DFT results

gas-phase silylation Ni(CH2CHCH2)Cp + SiH4 → Ni(SiH3)Cp + CH3CHCH2 by ωB97M-V//ωB97X-D3(BJ) (remark: not checked against measurements) -> H(products) − H(reactants) at 298 K 63.1 kJ mol⁻¹, Gibbs free energy of reaction at 100 °C and 1 bar 33.9 kJ mol⁻¹, Gibbs free energy of reaction at 200 °C and 1 bar 26.5 kJ mol⁻¹, Gibbs free energy of reaction at 300 °C and 1 bar 19.2 kJ mol⁻¹, Gibbs free energy of reaction at 400 °C and 1 bar 12.0 kJ mol⁻¹
gas-phase ligand-exchange reaction MoCl$_5$ + SiH$_3$N(CH$_3$)$_2$ → Mo(N(CH$_3$)$_2$)Cl$_4$ + SiH$_3$Cl by PW6B95-D3(BJ)//ωB97X-D3(BJ) (remark: not checked against measurements) -> H(products) − H(reactants) at 298 K -79.5 kJ mol⁻¹
homogeneous gas reaction in which IrCl(CO)$_3$ oxidatively adds H$_2$ to afford IrH$_2$Cl(CO)$_3$ by CCSD(T)//ωB97X-D3(BJ) (remark: the same calculation in ωB97M-V missed its lab check on transition metals' reaction enthalpies) -> H(products) − H(reactants) at 298 K -27.0 kJ mol⁻¹
the gas-phase reaction Mo(MeCp)(CO)(NO) + Si(OH)(NH2)3 → MoH(OSi(NH2)3)(MeCp)(CO)(NO), second reactant: a molecular model of a silanol on nitride; surface modeled: silicon nitride by ωB97M-V//ωB97X-D3(BJ) (remark: not checked against measurements) -> H(products) − H(reactants) at 298 K -111.1 kJ mol⁻¹, Gibbs free energy of reaction at 100 °C and 1 bar -36.0 kJ mol⁻¹, Gibbs free energy of reaction at 200 °C and 1 bar -14.7 kJ mol⁻¹, Gibbs free energy of reaction at 300 °C and 1 bar 6.8 kJ mol⁻¹, Gibbs free energy of reaction at 400 °C and 1 bar 28.2 kJ mol⁻¹
gas-phase reaction OCHNCO → NCHO + CO by r²SCAN-D4//PBE0-D3(BJ) (remark: not checked against measurements) -> 298 K enthalpy of reaction 378.9 kJ mol⁻¹
gas-phase reaction Hf(MeCp)2Me(OMe) + H2O → Hf(MeCp)2Me(OH) + MeOH by r²SCAN-D4//PBE0-D3(BJ) (remark: not checked against measurements) -> molar enthalpy of reaction, Δ_rH_m, at 298 K 9.3 kJ mol⁻¹
the gas-phase reaction LaH3 + NH3 → LaH2(NH2) + H2 by r²SCAN-D4//PBE0-D3(BJ) (remark: not checked against measurements) -> molar enthalpy of reaction, Δ_rH_m, at 298 K -111.5 kJ mol⁻¹
the gas-phase oxidative addition Ir(hfac)(CO)2 + H2 → IrH2(hfac)(CO)2, hfac: hexafluoroacetylacetonate by r²SCAN-D4//ωB97X-D3(BJ) (remark: the same calculation in ωB97M-V missed its lab check on transition metals' reaction enthalpies) -> H(products) − H(reactants) at 298 K -7.2 kJ mol⁻¹
H + Pt(CH$_3$)$_2$(CO)$_2$ → H$_2$ + Pt(CH$_2$)(CH$_3$)(CO)$_2$ (abstraction, gas phase) by PBE0-D3(BJ)//ωB97X-D3(BJ) (remark: the same calculation in ωB97M-V missed its lab check on transition metals' reaction enthalpies) -> H(products) − H(reactants) at 298 K -20.8 kJ mol⁻¹
the gas-phase reaction Al(N(CH3)2)2Cl → Al(N(CH3)2)2 + Cl by optB88-vdW//PBE0-D3(BJ) (remark: not checked against measurements) -> 298 K enthalpy of reaction 485.8 kJ mol⁻¹
gas-phase reaction Rh(MeCp)(CO)2 + NH3 → Rh(NH2)(CO)2 + MeCpH by r²SCAN-D4//PBE0-D3(BJ) (remark: not checked against measurements) -> molar enthalpy of reaction, Δ_rH_m, at 298 K 172.8 kJ mol⁻¹
homogeneous gas reaction in which Pt(CH$_2$CHCH$_2$)$_2$ oxidatively adds NH$_3$ to afford PtH(CH$_2$CHCH$_2$)$_2$(NH$_2$) by PW6B95-D3(BJ)//ωB97X-D3(BJ) (remark: the same calculation in ωB97M-V missed its lab check on transition metals' reaction enthalpies) -> H(products) − H(reactants) at 298 K 135.3 kJ mol⁻¹
gas-phase reaction SiH2Me2 + HF → SiH2MeF + CH4 by PBE0-D3(BJ) -> molar enthalpy of reaction, Δ_rH_m, at 298 K -128.2 kJ mol⁻¹, entropy of reaction, ΔS$_{rxn}$ (T = 298 K, P = 1 bar) 2 J/(mol K)
gas-phase reaction AlH2(NCO) → AlH + HNCO by CCSD(T)//PBE0-D3(BJ) (remark: not checked against measurements) -> molar enthalpy of reaction, Δ_rH_m, at 298 K 257.4 kJ mol⁻¹
gas-phase reaction CH3CH(CH3)NCH2 → CH3CHNCH2 + CH3 by rev-vdW-DF2//PBE0-D3(BJ) (remark: not checked against measurements) -> 298 K enthalpy of reaction 298.5 kJ mol⁻¹
gas-phase reaction Al(EtCp)(CH3)2 → Al(CH3)3 + cyclo[C(CH2)CHCHCHCH] by rev-vdW-DF2//PBE0-D3(BJ) (remark: not checked against measurements) -> 298 K enthalpy of reaction 138.4 kJ mol⁻¹